Within AK13, a substitutional Zn impurity at the Li site (ZnLi) in LiBaOH in #129 (1 in 8) is found to have a net spin magnetisation per cell of 1 Bohr magnetons and a maximum atom-resolved spin moment of 0.274 Bohr magnetons. Within r²SCAN, a substitutional Si impurity at the I site (SiI) (site 2 of 4) in NaAuI₄O₁₂ in #1 (1 in 8) is found to have a net spin magnetisation per cell of 1 Bohr magnetons and a maximum atom-resolved spin moment of 0.238 Bohr magnetons. Within GGA-PBEsol, a substitutional Se impurity at the Ni site (SeNi) in spinel Ni₂GeO₄ (1 in 8) is found to have a net spin magnetisation per cell of 13.99 Bohr magnetons and a maximum atom-resolved spin moment of 1.561 Bohr magnetons. A substitutional Cd impurity at the Bi site (CdBi) (site 2 of 2) in LaScBi₂O₆ in #146 (1 in 6) was studied in SCAN+rVV10, where its net spin magnetisation per cell equals 1 Bohr magnetons and its maximum atom-resolved spin moment equals 0.172 Bohr magnetons. Within r²SCAN, a substitutional S impurity at the O site (SO) in Ni₃Sb₄O₆F₆ in #217 (1 in 12) (remark: not the ground state) is found to have a net spin magnetisation per cell of 12 Bohr magnetons and a maximum atom-resolved spin moment of 1.760 Bohr magnetons. A substitutional N impurity at the O site (NO) (next to 1 Ge) in U₂SiGeO₈ in #82 (12.5% N) was studied in HSE, where its net spin magnetisation per cell equals 3 Bohr magnetons. Within HISS, a substitutional La impurity at the Ba site (LaBa) in Ba₂TiRuO₆ in #65 (1 in 6) is found to have a net spin magnetisation per cell of 5 Bohr magnetons and a maximum atom-resolved spin moment of 1.315 Bohr magnetons. Bi substituting for Te in Mg2TeCl2 in R-3m (1 in 7) was studied in r²SCAN+D4 (remark: doubtful: the moment doesn't fit the electron count, so bands are partly filled on this k-mesh), where its net spin magnetisation per cell equals 0.559 Bohr magnetons and its maximum atom-resolved spin moment equals 0.144 Bohr magnetons. A substitutional As impurity at the Zn site (AsZn) in pyrite-type ZnO₂ (1 in 16) was studied in GGA-PBEsol, where its net spin magnetisation per cell equals 1 Bohr magnetons and its maximum atom-resolved spin moment equals 0.050 Bohr magnetons. Within r²SCAN+rVV10, Nb₂Sb₁₂Te₂₁ in #1 (close pair) is found to have a net spin magnetisation per cell of 2 Bohr magnetons, a maximum atom-resolved spin moment of 0.829 Bohr magnetons and a defect pairing energy (negative when pairing is favourable) of -0.066 eV. Within PBEsol+SOC, rhenium at the tin position in α-SSn in Pnma (1 out of 16) (remark: doubtful: the moment doesn't fit the electron count, so bands are partly filled on this k-mesh) is found to have a net spin magnetisation per cell of 0.845 Bohr magnetons, a maximum atom-resolved spin moment of 0.577 Bohr magnetons and a largest absolute orbital contribution to an atom's magnetic moment of 0.282 Bohr magnetons. A substitutional Co impurity at the Zn site (CoZn) in ZnTe in #181 (1 in 12) was studied in r²SCAN+rVV10, where its net spin magnetisation per cell equals 3 Bohr magnetons and its maximum atom-resolved spin moment equals 2.369 Bohr magnetons.